Calculated properties

Task: estimate the PBE0-D3(BJ) result for the gas-phase reaction MgCpH → MgCp + H.
Answer: Mg-H distance to the leaving ligand in the reactant 1.696 Å, total Wiberg-Mayer bond order to the leaving ligand 0.67, relaxed force constant of the bond that breaks 151 N/m, Bader charge on the leaving ligand in the reactant -0.75 e and electronic dissociation energy to unrelaxed fragments 290 kJ/mol